| Compound | Case | Theory | Remark | Quadrupole interaction constant C_Q of the ⁷¹Ga nucleus [MHz] |
|---|---|---|---|---|
| InGaZnO<sub>4</sub> (amorphous, low density, 4.75 g/cm³) | Ga atom (bonded to 4 O at 1.82 to 1.90 Å), quenched structure 8, no defects | HSE06 on r2SCAN geometries | such values missed their lab check; a learned potential made the glass | -20.6 |